First-principles data

Sc3InN4 (space group P2_1/m, monoclinic) by PET-OMat-S (machine-learned potential) → mean atomic volume 11.9 Å³/atom